Compound & Symmetry & Functional & Result \\
\hline
chalcopyrite CuTlTe₂ & - & r²SCAN+rVV10 & compression modulus 47 GPa \\
Zn₃Y₂ & Immm & r²SCAN & shear modulus 33 GPa; modulus of elasticity in tension 85 GPa \\
Bi2Pt2O7 & Fd-3m & r²SCAN & shear modulus 83 GPa; modulus of elasticity in tension 218 GPa \\
Zn₂CaAs₂ & P-3m1 & r²SCAN & ΔHf -0.81 eV/atom \\